Simulation summary

Calculations on the ligand transfer F* + Si(CH3)4 → CH3* + SiF(CH3)3, which hands CH3 to a top Pb atom (originally bonded to 7 F) on (111) face of β-PbF₂ (1.35 nm^2 surface supercell) with r2SCAN+rVV10 yield a C-Pb separation at the saddle point (bond formed in the reaction) of 2.59 angstrom, a Si-F separation at the saddle point (bond formed in the reaction) of 1.71 angstrom, a r(Si-C) at the TS, bond broken of 2.40 angstrom, a r(F-Pb) at the TS, bond broken of 2.58 angstrom and a lower bound on the imaginary frequency of the transition state of 199 cm^-1.